r²SCAN, with a whole hole predicts that Ni2Pd4Cu3 (space group I4/mmm) (element: Ni, hole: whole) has a cross-section at the first peak of the Ni K edge with a whole hole of 0.0274 Mb.